DFT results

| compound | symmetry | system | functional | remark | mean electron effective mass [electron masses] |
|---|---|---|---|---|---|
| C5H5NO3 | P-1 | - | r²SCAN+D3(BJ) | doubtful | 3.07 |
| Sr2MgI6 | C2/m | - | rev-vdW-DF2 | - | 0.36 |
| InAl4P4Sb | R3m | +3% biaxial strain in the (0001) plane, other dimensions held | GGA-PBEsol | doubtful | 0.37 |
| Ca₃MgO₁₂ | C2, monoclinic | - | r²SCAN | - | 1.94 |
| Bi₂Pb₂O₇ | Fd-3m, cubic | - | mBJ | - | 3.89 |
| AgGaOS | P2₁/c, monoclinic | - | r²SCAN | - | 0.31 |
| HfZrSeO₅ | Pm, monoclinic | under uniaxial strain of -1.5% in the [010] direction | MVS | doubtful: the differences between the cells may be largely numerical noise or rounding | 0.58 |
| BTe | Fmm2, orthorhombic | - | HSE | doubtful | 0.36 |